Simulation summary

Bi₂FeO₅ [P1], (1-10) slab
functional: r²SCAN
surface energy γ: 0.4 J/m^2

Nb₂Fe [I4/mmm], (101) slab
functional: GGA-PBEsol
surface energy γ: 2.7 J/m^2

MnNi₂Al₃ [P-3m1], (01-12) slab
functional: r²SCAN
surface energy γ: 1.6 J/m^2

B₆Sb [R-3m], (10-10) slab
functional: r²SCAN
surface energy γ: 2.1 J/m^2

Nb₄BeSi [P4/mcc], (211) slab
functional: r²SCAN
surface energy γ: 2.7 J/m^2

HgZn₂In₄Se₉ [P1], (10-1) slab
functional: r2SCAN+rVV10
surface energy γ: 0.5 J/m^2

La2AgO4 [I4/mmm], (105) surface
functional: r²SCAN
surface energy γ: 0.9 J/m^2

Ni₄AlSi₃ [Pm], (10-1) slab, ISPIN = 1
functional: r²SCAN
surface energy γ: 2.0 J/m^2

IrAlSi [Pnma], (301) slab
functional: r²SCAN
surface energy γ: 1.2 J/m^2

tetrataenite (FeNi), (001) slab
functional: r²SCAN
surface energy γ: 2.6 J/m^2

CaPd₆TiSe₂S₆ [R-3], (11-20) slab
functional: r²SCAN
surface energy γ: 0.6 J/m^2

Cd3InCr8AsSe3S12 [Pm], (110) surface
functional: r²SCAN
remark: may be polar
surface energy γ: 0.7 J/m^2

NaCu₃Te₂ [R3m], (10-17) slab
functional: r2SCAN+rVV10
remark: may be polar
surface energy γ: 0.4 J/m^2

Ra₂BaWO₆ [Fm-3m], (210) slab
functional: r²SCAN
remark: perhaps lowered by a distortion
surface energy γ: 0.7 J/m^2

GeTc2O6 [P42/mnm], (001) surface
functional: r²SCAN
remark: may be polar
surface energy γ: 2.2 J/m^2

Nb₁₂MoSn₃ [Pmmm], (212) slab
functional: r²SCAN
surface energy γ: 2.2 J/m^2

Mg₃VCoNi [F-43m], (110) slab
functional: r²SCAN
surface energy γ: 1.6 J/m^2

TaVS₆ [Pm], (102) slab
functional: r²SCAN
surface energy γ: 0.1 J/m^2

Ti₂BC [C2/m], (113) slab
functional: r²SCAN
surface energy γ: 2.4 J/m^2

FeMoF₆ [Imma], (001) slab
functional: r2SCAN+U
surface energy γ: 0.5 J/m^2

Mn₃SiB [P-6m2], (11-20) slab
functional: r²SCAN
surface energy γ: 1.7 J/m^2

ScHg₂Sn [P4/mmm], (101) slab
functional: r2SCAN+rVV10
surface energy γ: 1.0 J/m^2

Co₃Ni₃C [P-3m1], (0001) slab
functional: GGA-PBEsol
surface energy γ: 0.3 J/m^2

PCl₅ (phosphorus(V) chloride) [P4/nmm], (111) slab
functional: r2SCAN+rVV10
surface energy γ: 0.2 J/m^2